DFT (r2SCAN) gives Al-site Cd in RuCuAl2 in Fm-3m (substitution level 1/16) a cell length a of 5.964 angstrom, an average distance from the dopant site to its 8 nearest neighbors of 2.664 angstrom and a relative change in volume per atom of 1.472 %.
HSE12s gives a slab model of the (001) surface of Mg2Pd4Sn3 (film thickness ca. 9 Å, {0001} surface in the underlying hexagonal setting, Ga substitution at the outermost Sn positions) a calculated bandgap energy of 0.00 eV.
r2SCAN+rVV10 predicts that Cu-site Ag in Hf2CuAs4 in P-4m2 (substitution level 1/4) has a DOS near EF (about ±0.4 eV) of 0.199 states/eV per atom.
hybrid DFT (HSE06) predicts that Sr2PtH6 (110) in Cmce (5.1 Å thick) has a calculated smallest direct gap of 3.496 eV.
DFT (LDA) gives O-site H in scheelite-type SrMoO4 (doped with 2.5% hydrogen) a net μ_spin per cell of 1 μ_B.
DFT-PBEsol gives SrGaBi (100) in Pnma (12.5 Å thick) an ionization energy of 3.96 eV.
hybrid DFT (HSE06) gives Na2YInSe4 in P2/m a cell length a of 7.038 angstrom, a b-axis length of 4.048 angstrom, a unit cell dimension c of 7.391 angstrom, a crystallographic density Dx of 4.710 g/cm3, an average nearest-neighbour interatomic distance of 2.858 angstrom and an average distance between In and its 6 nearest neighbours of 2.793 angstrom.
MACE-MPA-0 (machine-learned potential) predicts that the (100) surface of Sr2NbO4 in I4/mmm (6.0 Å film) has a surface energy per unit area of 0.76 J m-2.
DFT-PBEsol gives ZrInAl2 (100) in I-4m2 (4.0 Å thick) a workfunction of 4.10 eV.
r2SCAN-L gives C-site Ge in Nb2AuC in P63/mmc (substitution level 1/8) (remark: doubtful: it includes the strain energy of another functional's geometry) an energy of substitution of 4.01 eV.
DFT (r2SCAN) predicts that V2Sn in I4/mmm has a cell length a of 3.254 angstrom, a unit cell dimension c of 8.880 angstrom, a crystallographic density Dx of 7.793 g/cm3, an average nearest-neighbour interatomic distance of 2.641 angstrom and a shortest interatomic contact of 2.567 angstrom.
DFT (r2SCAN) predicts that Au substituting for Ag (14-fold site) in Ag4Zn3 in P6/mmm (25% Au) (remark: doubtful: the cells may differ in a second way, such as a distortion that only some of them made, so their differences needn't come from the stated change) has a DOS near EF (about ±0.4 eV) of 0.297 states/eV per atom.